First-principles data

| compound | symmetry | method | R(450 nm) [%] | R(550 nm) [%] | R(633 nm) [%] | R(650 nm) [%] |
|---|---|---|---|---|---|---|
| RhCuSn4 | I4_1/amd | r2SCAN | 61 | 66 | 67 | 67 |
| Ca3LaIr2 | C2/m | r2SCAN | 45 | 49 | 51 | 51 |
| CaSbAs | Cmcm | r2SCAN+rVV10 | 44 | 58 | 62 | 63 |
| Zr2TaNbGe2 | Immm | r2SCAN | 49 | 57 | 53 | 53 |
| NbNi2Ir | Pmmn | r2SCAN | 63 | 59 | 59 | 60 |
| CoPdSn4 | R-3m | r2SCAN | 55 | 50 | 61 | 62 |
| Hf4NiSi | I422 | r2SCAN | 48 | 49 | 60 | 60 |
| Sr2Ag2Au4Al | I4/mmm | r2SCAN | 72 | 64 | 61 | 62 |
| La4MgAg3 | Pmmm | r2SCAN | 47 | 56 | 55 | 56 |
| Li2PaPt2 | R-3m | r2SCAN | 53 | 51 | 49 | 50 |
| LaSbSe | P4/nmm | r2SCAN+rVV10 | 28 | 32 | 38 | 43 |
| La2Mg4NiPd | Amm2 | r2SCAN | 57 | 64 | 64 | 63 |
| Hf3C2S | P6_3/mmc | r2SCAN | 38 | 48 | 50 | 51 |
| Sc4NiIr2 | R-3m | r2SCAN | 37 | 44 | 55 | 56 |
| Ni2Cu8Zn | C2/m | r2SCAN | 59 | 63 | 66 | 66 |
| Ca2ZnSb2 | Ibam | r2SCAN+rVV10 | 43 | 41 | 41 | 40 |
| Mg2RhIn | P6_3/mmc | r2SCAN | 46 | 57 | 51 | 51 |
| A15 V3Pt | Pm-3n | r2SCAN | 63 | 67 | 69 | 69 |
| BiMn2PtO8 | Cmmm | r2SCAN+U | 28 | 24 | 22 | 22 |
| LaPdGa2 | Cmmm | r2SCAN | 44 | 52 | 59 | 61 |
| La2In5Ge | Pbam | r2SCAN | 67 | 71 | 73 | 73 |
| ScRh4ZnIn2 | P4/mmm | r2SCAN | 49 | 52 | 54 | 53 |
| KCuCoSe3 | P21/m | r2SCAN | 37 | 39 | 37 | 36 |
| CaIrPtAl2 | P4/nmm | r2SCAN | 59 | 60 | 63 | 63 |